DFT results

r²SCAN run on added Nb atom in a-Ta75Si25, relaxed from the largest voids, mean over sites (remark: a learned potential made the glass) finished: q_Bader(Nb) at the energy minimum = 0.36 e, Bader volume of Nb at rest = 15.7 Å³, μ(Nb) at the equilibrium site = 0 Bohr magnetons, first-neighbour distance of the Nb atom at its local energy minimum = 2.55 Å